Simulation summary

compound & system & method & mean Mo–F bond distance across the interface between added atoms and substrate [Å] \\
\hline
randomly deposited and annealed fluorine on BCC Mo(211) (surface density 8.2 atoms/nm²) & mean of 2 realizations, slab cross-section 146 Å² & DFT-r2SCAN & 2.08 \\